Simulation summary

Task: estimate the r²SCAN+rVV10 result for a single Ru adatom on Co(0001) with Mo in a quarter of its top layer (remark: this method missed its lab check on metal adatoms; functionals disagree on its spin; the added element's arrangement is assumed).
Answer: ΔE_ads from the free atom (negative = exothermic) -5.179 eV